{"compound": "Re7 Si6 U4", "space_group": "Im-3m", "system": "Zn substituting for Si, 1-in-12 replacement", "method": "PBEsol", "density of states within about 0.4 eV of the Fermi level [states/eV per atom]": 0.924}
{"compound": "C2 Ca1 Co1 Fe1", "space_group": "I-4m2", "method": "r2SCAN", "density of states within about 0.4 eV of the Fermi level [states/eV per atom]": 0.402}
{"compound": "Hf1 Pt1 Si2", "space_group": "Pmn21", "system": "neutral Hf on the Pt site, 32-atom simulation cell", "method": "PBEsol", "density of states within about 0.4 eV of the Fermi level [states/eV per atom]": 0.347}
{"compound": "Ag2 Al7 La2 Sr1", "space_group": "C2/m", "system": "Cd substituting for Ag, 1-in-6 replacement", "method": "HSE06", "density of states within about 0.4 eV of the Fermi level [states/eV per atom]": 0.342}
{"compound": "Mo1 S8 V1 W2", "space_group": "Imm2", "method": "HSE06+D3(BJ)", "remark": "doubtful", "density of states within about 0.4 eV of the Fermi level [states/eV per atom]": 0.169}
{"compound": "Au1 Ni5 Te8", "space_group": "I-4m2", "method": "HSE06", "density of states within about 0.4 eV of the Fermi level [states/eV per atom]": 0.475}
{"compound": "Ba1 Pd1 Si3", "space_group": "I4mm", "method": "r2SCAN+SOC", "density of states within about 0.4 eV of the Fermi level [states/eV per atom]": 0.324}
{"compound": "Hf2RuGe2", "space_group": "P4/mbm", "method": "mBEEF", "density of states within about 0.4 eV of the Fermi level [states/eV per atom]": 0.371}
{"compound": "Bi1 Hf2 Pd9", "space_group": "P4/mmm", "method": "LDA", "density of states within about 0.4 eV of the Fermi level [states/eV per atom]": 0.327}
{"compound": "Ge1 In1 Na1", "space_group": "F-43m", "system": "neutral interstitial Ge, 24-atom simulation cell", "method": "LDA", "density of states within about 0.4 eV of the Fermi level [states/eV per atom]": 0.221}
{"compound": "Mg3Y3Au2Al", "space_group": "P31m", "method": "LDA", "density of states within about 0.4 eV of the Fermi level [states/eV per atom]": 0.630}
{"compound": "Cu6 La1 Pd6", "space_group": "C2/m", "method": "r2SCAN+SOC", "density of states within about 0.4 eV of the Fermi level [states/eV per atom]": 0.311}
{"compound": "Ge3 Ir4 La2 Zn1", "space_group": "P-4m2", "method": "PBEsol", "density of states within about 0.4 eV of the Fermi level [states/eV per atom]": 0.544}
{"compound": "Mo1 P1", "space_group": "Pnma", "method": "optB88-vdW", "density of states within about 0.4 eV of the Fermi level [states/eV per atom]": 0.627}
{"compound": "SrCuGa6", "space_group": "P4/mmm", "system": "neutral Ga vacancy (next to 5 Ga), 32-atom cell", "method": "PBEsol", "density of states within about 0.4 eV of the Fermi level [states/eV per atom]": 0.300}
{"compound": "Ba2 In1 O6 Pt1", "space_group": "Fm-3m", "system": "P substituting for O, 1-in-24 replacement", "method": "SCAN+rVV10", "density of states within about 0.4 eV of the Fermi level [states/eV per atom]": 0.505}
{"compound": "P3 Rh1", "space_group": "Im-3", "method": "TPSS", "density of states within about 0.4 eV of the Fermi level [states/eV per atom]": 0.134}
{"compound": "orthorhombic SrCuO2", "system": "Rb substituting for Sr, dopant: Rb, 25%", "method": "HSE06", "density of states within about 0.4 eV of the Fermi level [states/eV per atom]": 0.132}
{"compound": "Al8 Cr4 La1", "space_group": "C2/m", "system": "Pb substituting for Al (14-fold site), 1-in-16 replacement", "method": "PBEsol", "density of states within about 0.4 eV of the Fermi level [states/eV per atom]": 0.770, "spin polarisation near the Fermi level [%]": -5.41, "net spin moment of the cell [μB]": 4.951, "largest spin moment on one atom [μB]": 0.895}
{"compound": "B2 C1 V5", "space_group": "I4/mcm", "system": "neutral B vacancy, 32-atom simulation cell", "method": "r2SCAN", "density of states within about 0.4 eV of the Fermi level [states/eV per atom]": 0.486}
{"compound": "Al1 B2", "space_group": "P-3m1", "system": "Nb substituting for Al, 1-in-18 replacement", "method": "HSE06", "density of states within about 0.4 eV of the Fermi level [states/eV per atom]": 0.095}
{"compound": "Al2 C2 Nb3 W1", "space_group": "P3m1", "method": "TM", "density of states within about 0.4 eV of the Fermi level [states/eV per atom]": 0.376}
{"compound": "TaNbNi8Al2", "space_group": "P-4m2", "method": "LDA", "density of states within about 0.4 eV of the Fermi level [states/eV per atom]": 0.869}
{"compound": "C2 Hf3 Zr1", "space_group": "R-3m", "system": "Nb substituting for Hf, 1-in-12 replacement", "method": "HSE06", "density of states within about 0.4 eV of the Fermi level [states/eV per atom]": 0.453}